compound  symmetry  system  theory  remark  result
BaCaZnIn intermetallic  F-43m  Zr_Ca, 1 in every 8 substituted  r²SCAN  doubtful  near-Fermi-level density of states (DOS, window half-width ≈ 0.4 eV) 0.658 states/eV per atom
scandium iridium oxide (Sc3IrO)  Cmcm  S_O, 1 in every 6 substituted  r²SCAN  -  near-Fermi-level density of states (DOS, window half-width ≈ 0.4 eV) 0.683 states/eV per atom
Sc9ZrIn2 intermetallic  P4/mmm  -  GGA-PBEsol  -  near-Fermi-level density of states (DOS, window half-width ≈ 0.4 eV) 1.338 states/eV per atom; GH 36.93 GPa; E_VRH 93.34 GPa; elastic constant C11 97.94 GPa; elastic constant C12 48.55 GPa; elastic constant C13 50.53 GPa
magnesium scandium germanide (MgSc2Ge2)  P4/mbm  Vac_Mg^{×}, 30-site supercell  GGA-PBEsol  -  near-Fermi-level density of states (DOS, window half-width ≈ 0.4 eV) 0.462 states/eV per atom
MgVRuCo intermetallic  F-43m  Mg_Co^{×}, 32-site supercell  v2-sregTM  doubtful: the average over energy may be far from the value at the Fermi level itself, and can even change the other way  near-Fermi-level density of states (DOS, window half-width ≈ 0.4 eV) 0.443 states/eV per atom
silver gold telluride (AgAuTe)  C2/m  Zn_Ag, 1 in every 8 substituted  HSE  -  near-Fermi-level density of states (DOS, window half-width ≈ 0.4 eV) 0.077 states/eV per atom
zirconium tantalum carbide (Zr4Ta2C5)  C2/m  -  MS-B86bl  -  near-Fermi-level density of states (DOS, window half-width ≈ 0.4 eV) 0.283 states/eV per atom
Hf3S3Se2Te  P3m1  As_Te, 1 in every 4 substituted  r2SCAN+D3(BJ)-ATM  -  near-Fermi-level density of states (DOS, window half-width ≈ 0.4 eV) 0.100 states/eV per atom
Mg2RuSn intermetallic  P6_3/mmc  Mg_Ru^{×}, 32-site supercell  GGA-PBEsol  doubtful: the average over energy may be far from the value at the Fermi level itself, and can even change the other way  near-Fermi-level density of states (DOS, window half-width ≈ 0.4 eV) 0.532 states/eV per atom
A15 PdV3  -  Ga_Pd, dopant: Ga, 12.5%  r²SCAN  -  near-Fermi-level density of states (DOS, window half-width ≈ 0.4 eV) 1.138 states/eV per atom
Al2Ga2PSb3  Cm  -  GGA-PBEsol  -  near-Fermi-level density of states (DOS, window half-width ≈ 0.4 eV) 0.067 states/eV per atom
Ag2GeSbS4  Pmn21  Se substituting for S (site 2 of 3), 1 in 16  HSE  doubtful: the cells may differ in a second way, such as a distortion that only some of them made, so their differences needn't come from the stated change  near-Fermi-level density of states (DOS, window half-width ≈ 0.4 eV) 0.106 states/eV per atom